Q: What does DFT-PBEsol give for the band of the Zn-O stretch of OH2 bonded to Zn (mixed with the skeletal bend at Zn bonded to four O; 4 modes per cell) on hydroxylated wurtzite ZnO(10-10) slab bearing 3.0 terminal OH groups, 3.0 bridging OH groups and 3.0 H2O molecules per square nanometer (1.3 nm² supercell)?
A: The ⟨d⟩ of the stretching bonds is 2.009 Å.

Q: What does DFT (r2SCAN) give for substitutional N on the O site in amorphous In-Ga-O (In:Ga = 1:1) (charge -1, as a nitride ion, with N bonded to Ga at 1.87 Å, Ga at 2.01 Å, In at 2.06 Å, In at 2.28 Å) (remark: a learned potential made the glass)?
A: The highest harmonic wavenumber of the defect with the host atoms frozen is 750 1/cm and the net charge on that N (Bader partitioning) is -1.57 e.

Task: estimate the RPBE result for the coincidence interface of Cu(111) with C-terminated 3C-SiC(-1-1-1) (matched at 13:9 surface cells, rotated by 13.9°, SiC strained by -1.4% and -1.4%) (remark: not checked against measurements; an idealized interface).
Answer: W_sep, cleavage plane in Cu behind its interfacial layer 2.48 J/m²

Q: What does PBE0-D3(BJ)//ωB97X-D3(BJ) give for the gas-phase dissociative electron attachment e⁻ + AlPhCl2 → AlCl2⁻ + Ph (remark: not checked against measurements)?
A: The thermochemical onset at 0 K is 1.64 eV.

Task: estimate the DD-PBE0 on HSE06 geometries result for B on Si's site next to B on Si's site in α-quartz SiO2 (P3221) (charge -1, spin 1/2, about C1 symmetry).
Answer: total spin population on the B atoms -0.02 electrons, total spin population on the O atoms 1.02 electrons and total spin population on the Si atoms 0.00 electrons

Q: What does HSE06 (relaxed in HSE06) give for self-trapped holes (a peroxide at charge +2) in amorphous InGaZnO4 of low density (5.53 g/cm³) (on atoms within a few Å of an O site at the top of the valence band, originally bonded to Ga at 1.83 Å, Zn at 1.90 Å, Zn at 1.91 Å) (remark: a learned potential made the glass; not checked against measurements, and a related check on crystals missed; one site in one model)?
A: The (2+/0) charge transition level below the CBM is 2.08 eV, the (2+/+) charge transition level below the CBM is 2.10 eV, the (+/0) charge transition level below the CBM is 2.06 eV, the (2+/0) charge transition level above the VBM is 0.62 eV, the (2+/+) charge transition level above the VBM is 0.60 eV and the (+/0) charge transition level above the VBM is 0.64 eV.

Q: What does hybrid DFT (HSE06) give for F_O in amorphous In-Ga-Zn-O (In:Ga:Zn = 1:4:1) (O site, d(O–Zn) = 1.96, 1.98 Å, d(O–Ga) = 2.02 Å and d(O–In) = 2.17 Å in the defect-free cell) (remark: a learned potential made the glass; not checked against measurements; one site in one model)?
A: The (+/-) charge transition level below the CBM is -0.28 eV.

Task: estimate the r2SCAN+rVV10 result for an isolated slab with 12 metal-atom layers built from bulk antipolar Pbca HfO2 in the (100) orientation (indices based on a 10.0 × 5.2 × 5.0 Å unit cell, bare surfaces) (remark: not checked against measurements).
Answer: mean bond length in cation plane 1 from each surface, averaged over both sides 2.075 Å, mean bond length in cation plane 2 from each surface, averaged over both sides 2.128 Å, mean bond length in cation plane 3 from each surface, averaged over both sides 2.134 Å, mean bond length in cation plane 4 from each surface, averaged over both sides 2.132 Å, mean bond length in cation plane 5 from each surface, averaged over both sides 2.132 Å and mean bond length in cation plane 6 from each surface, averaged over both sides 2.132 Å

Task: estimate the RPBE//r2SCAN+rVV10 result for the reaction Al* + 3 F* + 3 Zn(C2H5)2(g) → Al vacancy + Al(C2H5)3(g) + 3 ZnF(C2H5)(g) at a top Al atom (originally bonded to 5 F) on glassy AlF3 (surface unit cell of 1.39 nm²) (remark: r2SCAN+rVV10 missed its lab check on which materials etch; one site of one small amorphous model).
Answer: overall ΔE per removed atom 4.58 eV

Task: estimate the harmonic transition-state theory on r2SCAN+rVV10//rev-vdW-DF2 result for the reaction Ti(NH2)I3* + H* → Ti(NH2)I2* + HI* on N/Ti-terminated TiN(100) (remark: the same calculation in rev-vdW-DF2 missed its lab check on barriers; only an estimate, as no saddle converged).
Answer: common logarithm of the rate constant of the forward reaction in s⁻¹ per site, at 200 °C and unit coverages -9.0, common logarithm of the rate constant of the forward reaction in s⁻¹ per site, at 300 °C and unit coverages -5.0, common logarithm of the rate constant of the forward reaction in s⁻¹ per site, at 400 °C and unit coverages -2.2 and base-10 logarithm of the per-site reverse rate constant in s⁻¹ at 300 °C and unit coverages 13.0

Task: estimate the r2SCAN+SOC + Boltzmann transport with a constant mean free path result for Ni4La3Si4 (Immm, No. 71) (structure optimized with r2SCAN, axes chosen so that c > b > a) (remark: the same calculation in r2SCAN missed its lab check).
Answer: 1/(e·abs(mean RH)) at 295 K 3.84 ×10²² cm⁻³ and Hall mobility per nanometre of carrier mean free path (T = 295 K) 1.01 cm2/V·s

Q: What does r2SCAN+rVV10 give for the etch step (*Si)2(*SiCl)Si• + FNO(g) → (*Si)2(*SiCl)SiF + NO(g) (the dangling bond taking F from FNO) on Cl-terminated Si(100)-(2×1) (one Cl per dimer atom) (1.18 nm² supercell) (remark: not checked against measurements)?
A: The reaction energy from separated reactants to separated products is -2.83 eV, the ΔE_rxn from isolated reactants to adsorbed products (before desorption) is -2.94 eV and the desorption energy of the gas-phase product is 0.11 eV.

Q: What does r2SCAN with HSE06 band edges give for a substitutional Re impurity at the Zr site in tetragonal ZrO2 (chemical potentials referenced to the elemental phases) (remark: not checked against measurements)?
A: The midgap formation energy is 7.31 eV and the ground-state defect charge for EF − EV = Eg/2 is 1 e.

Task: estimate the B2GP-PLYP-D3(BJ)//ωB97X-D3(BJ) result for the gas-phase dissociative ionization e⁻ + InMe(OMe) → In(OMe)⁺ + CH3 + 2 e⁻ (remark: not checked against measurements).
Answer: thermochemical onset at 0 K 8.88 eV

Q: What does DFT-PBEsol give for Hf grown pseudomorphically on Nb(100) (remark: the same calculation in r2SCAN+rVV10 missed its lab check on wetting)?
A: The energy change per atom on transferring metal from its unstrained bulk to monolayer 1 (negative when it wets) is -0.59 eV, the energy per atom to add ML 2, referenced to strain-free bulk metal is 0.23 eV, the energy per atom to add ML 3, referenced to strain-free bulk metal is 0.08 eV, the Δγ for the first monolayer, bulk-metal reference is -0.89 J/m², the Eb per atom at 1 ML vs. free atoms (positive = bound) is 7.65 eV and the overlayer-to-subsurface energy difference per atom, E_sub − E_surf, for the first ML capped by one substrate layer is 0.92 eV.

Q: What does ωB97M-V//ωB97X-D3(BJ) give for the gas-phase dissociative electron attachment e⁻ + Ru(dmbd)(CO) → Ru(dmbd)⁻ + CO (dmbd: 2,3-dimethylbutadiene) (remark: not checked against measurements)?
A: The thermochemical onset at 0 K is 1.82 eV.

Q: What does RPBE give for a single Cu adatom on Mo(110) with Bi in a quarter of its top layer (remark: the same calculation in r2SCAN+rVV10 missed its lab check on metal adatoms; the added element's arrangement is assumed)?
A: The atomic adsorption energy with respect to the isolated atom (negative means binding) is -2.437 eV.

Task: estimate the HSE06 on r2SCAN+rVV10 geometries result for DyAlO3 (4H) (fully relaxed, space group P31c) (remark: not checked against measurements; the 4H hexagonal cell's phonons weren't tested; 4f levels left out).
Answer: theoretical bandgap energy 6.84 eV

Task: estimate the TASK result for an O vacancy with added N near the interface of amorphous Al2O3 on amorphous InGa3Zn2O8 (5.2 Å into the amorphous Al2O3 from interface 1) (remark: one site in one model; shallow levels aren't counted).
Answer: stable charge state at the a-InGa3Zn2O8 VBM 3 e and q(EF = E_CBM), a-InGa3Zn2O8 -1 e

Task: estimate the r2SCAN+rVV10//rev-vdW-DF2 result for the reaction CHCHCHCHCH* → CHCHCHCHC* + H* on Co(0001) (remark: the same calculation in rev-vdW-DF2 missed its lab check).
Answer: reaction barrier measured from the adsorbed reactant 0.69 eV

Q: What does LAK on r2SCAN geometries give for an O atom (neighbours Ga at 1.84 Å (which has 4 O), Ga at 1.85 Å (4 O), In at 2.16 Å (4 O); 2.43 Å from the defect) at an O vacancy (charge +1; the missing O was bonded to 2 In and 1 Ga; nearest metals In at 2.3 Å, In at 2.4 Å, Ga at 2.9 Å, In at 3.0 Å and Zn at 3.4 Å) in amorphous phase of In-Ga-Zn-O with 2:3:1 cation stoichiometry (remark: not checked against measurements; a learned potential made the glass; it may ionize in a larger cell; this form is never the stable one in HSE06)?
A: The A_iso(¹⁷O) is -118 MHz, the ¹⁷O hyperfine principal value (smallest in magnitude) is -111 MHz, the ¹⁷O hyperfine principal value (intermediate in magnitude) is -111 MHz and the principal ¹⁷O HFCC (largest in magnitude) is -132 MHz.

Q: What does r2SCAN with semicore states give for a Zn atom (bonded to 5 O at 2.01 to 2.18 Å) in amorphous phase of In-Ga-Zn-O with 10:1:1 cation stoichiometry (pristine, quenched model 2) (remark: such values missed their lab check; a learned potential made the glass)?
A: The ⁶⁷Zn quadrupole coupling C_Q (eQV_zz/h) is 26.7 MHz.

Q: What does r2SCAN+rVV10 give for a lone Ru adatom on the Pb-alloyed Cu(111) surface, with Pb in 25% of top-layer sites (remark: not checked against measurements; the adatom is metastable, as it's lower once it enters or rearranges the surface; functionals disagree on its spin; the added element's arrangement is assumed)?
A: The lowest hopping diffusion barrier is 0.738 eV and the barrier for replacement of a surface-layer atom by the adatom (exchange process) is 1.150 eV.

Task: estimate the LAK + Boltzmann transport with a constant mean free path result for SrAlSi (P-6m2) (r2SCAN structure) (remark: the same calculation in r2SCAN missed its lab check; the mean Hall coefficient's sign depends on the scattering that is assumed).
Answer: ordinary low-field Hall coefficient RH for B ∥ a at 295 K (negative for electrons) 1.05 ×10⁻¹⁰ m³/C, low-field ordinary Hall coeff. (295 K, B ∥ c, n-type negative) -2.84 ×10⁻¹⁰ m³/C and orientation-averaged normal Hall coefficient at 295 K (low field, negative for n-type conduction) -0.247 ×10⁻¹⁰ m³/C